Computed values

CaCu5-type LaCu5, averaged over orientations, single crystal with fully diffuse surfaces by r²SCAN + a Boltzmann size-effect model (remark: not checked against measurements; its bulk resistivity comes from a calculation that missed its lab check; the phonons aren't converged) → electrical resistivity as a 5 nm thin film at 295 K 39.6 micro-ohm cm, electrical resistivity as a 10 nm thin film at 295 K 33.3 micro-ohm cm, electrical resistivity as a 20 nm thin film at 295 K 30.1 micro-ohm cm, electrical resistivity as a 50 nm thin film at 295 K 28.4 micro-ohm cm
CrB-type vanadium monoboride (space group Cmcm), (110) top surface, current along [001], single crystal with fully diffuse surfaces by r²SCAN + a Boltzmann size-effect model (remark: not checked against measurements; its bulk resistivity comes from a calculation that missed its lab check) → electrical resistivity as a 5 nm thin film at 295 K 19.4 micro-ohm cm, electrical resistivity as a 10 nm thin film at 295 K 14.4 micro-ohm cm, electrical resistivity as a 20 nm thin film at 295 K 11.6 micro-ohm cm
YPd2Si2 (space group I4/mmm), (100) top surface, current along [010], single crystal with fully diffuse surfaces by r²SCAN + a Boltzmann size-effect model (remark: not checked against measurements; its bulk resistivity comes from a calculation that missed its lab check) → electrical resistivity as a 5 nm thin film at 295 K 34.9 micro-ohm cm, electrical resistivity as a 10 nm thin film at 295 K 27.7 micro-ohm cm, electrical resistivity as a 20 nm thin film at 295 K 24.0 micro-ohm cm
L21 LuCu2In, averaged over orientations, single crystal with fully diffuse surfaces by r²SCAN + a Boltzmann size-effect model (remark: not checked against measurements; its bulk resistivity comes from a calculation that missed its lab check) → electrical resistivity as a 5 nm thin film at 295 K 27.8 micro-ohm cm, electrical resistivity as a 10 nm thin film at 295 K 21.0 micro-ohm cm, electrical resistivity as a 20 nm thin film at 295 K 17.3 micro-ohm cm, electrical resistivity as a 50 nm thin film at 295 K 15.2 micro-ohm cm